(11-20) TlAlPAs surface (P3m1, #156), 8.2 Å film; HSE; electron affinity: 3.92 eV
(11-20) TiCrC2 surface (R-3m, #166), 4.4 Å film; GGA-PBEsol (remark: doubtful); surface energy: 3.26 J/m²
(10-10) PdNiBi2 surface (P-3m1, #164), 11.0 Å film; PET-OMat-S (machine-learned potential); surface energy: 0.66 J/m²
Al4PN3, sheet; RPBE; ionization potential: 4.79 eV
Nb, film, in (110) orientation,, about 9 Å thick; GGA-PBE; lattice constant a: 3.303 Å; lattice constant b: 4.671 Å; mean distance to the nearest neighbour: 2.770 Å; height between the outermost atoms: 6.817 Å
alpha-PbO (P4/nmm, #129), nanosheet, 2 layers; r²SCAN; electron affinity: 2.09 eV
(100) CoNiSi4 surface (C2/m, #12), 18.5 Å film; GGA-PBEsol; density of states within about 0.2 eV of the Fermi level: 0.195 states/eV per atom
ordered In0.5Ga0.5P0.25Sb0.75 (R3m, #160), S substituting for Sb (S_Sb) (next to 4 Ga), 8.33% S; GGA-PBEsol; lattice constant a: 4.344 Å; lattice constant c: 42.37 Å; mean distance from the doped site to its 4 nearest neighbours: 2.537 Å; change in volume per atom: -1.076 %
CoNiSi2 (Pmc2_1, #26); r²SCAN (remark: doubtful: it includes the strain energy of another functional's geometry); formation energy: -0.45 eV per atom
Zn3SSeTe (P3m1), (11-20) surface, 4.0 Å film; PBE+D3(BJ); ionization potential: 5.62 eV
(11-20) ordered In0.4Ga0.6P surface (R3m, #160), 5.9 Å film; PET-OMAD-S+D3(BJ) (machine-learned potential); surface energy: 1.06 J/m²
Ti2SiGe (P-6m2), (010) surface, 7.0 Å film; r²SCAN (remark: doubtful: it includes the strain energy of another functional's geometry); surface energy: 1.78 J/m²
Ag10Cu2Sn3Sb (Pm), neutral Sb-on-Sn antisite (site 3 of 3), 32-atom cell; r²SCAN; density of states within about 0.4 eV of the Fermi level: 0.229 states/eV per atom
Bi4Sb2Se3Te6 (Cm, #8); PET-OMAD-S+D3(BJ) (machine-learned potential) (remark: without LO-TO splitting); highest zone-center phonon frequency: 162 cm⁻¹
HfTi2 (C2/m), (100) surface, 4.8 Å film; r²SCAN; work function: 4.26 eV
(010) Ge3STe2 surface (Cm, #8), 4.0 Å film; GGA-PBEsol; ionization potential: 4.67 eV
ordered Zr2Ta0.5Nb0.5WC4 (P-1, #2); rSCAN (remark: doubtful: it includes the strain energy of another functional's geometry); formation energy: -0.72 eV per atom
AlCu, (10-10) film, about 7 Å thick ({211} on the underlying cubic axes), with Ag for the outermost Cu; GGA-PBEsol; density of states within about 0.2 eV of the Fermi level: 0.302 states/eV per atom
FeSb2 (I4/mcm, #140), Cr substituting for Fe (Cr_Fe), 1 in 8; GGA-PBEsol; density of states within about 0.4 eV of the Fermi level: 0.802 states/eV per atom; spin polarisation near the Fermi level: 5.52 %; net spin moment of the cell: 0.574 μB; largest spin moment on one atom: 1.912 μB
Nb2SeS3Br4 (Cm), sheet, 3 layers; PBE+D3(BJ) (remark: doubtful); hole mass (harmonic mean over directions): 3.120 m_e
In2AlGaSb4 (Pm); PET-OMAD-S (machine-learned potential); shear modulus (Hill average): 21.13 GPa; Young's modulus (Hill average): 54.87 GPa; highest zone-centre vibration of the computed cell: 296.1 cm⁻¹; energy of mixing from InGaSb2 and InAlSb2 in the Pmn21 structure: 0.906 meV/atom; Poisson's ratio (Hill average): 0.298; Vickers hardness (empirical estimate): 3.190 GPa
ordered Ge0.3Si0.7 (P1, #1), neutral interstitial H (H_i), 30-atom cell, Ge-rich; PET-OMAD-S (machine-learned potential); formation energy: 1.24 eV
ordered Al0.25Ga0.75BNAs (P-6m2, #187); mBJ; mean electron effective mass: 0.13 electron masses
ordered LiTa0.5Nb0.5O3 (R-3, #148); GGA-PBE; elastic constant C33: 275.5 GPa; elastic constant C44: 110.9 GPa; Poisson's ratio (Hill average): 0.220; longitudinal speed of sound in a polycrystal: 6.840 km/s; transverse speed of sound in a polycrystal: 4.097 km/s; elastic Debye temperature: 609.5 K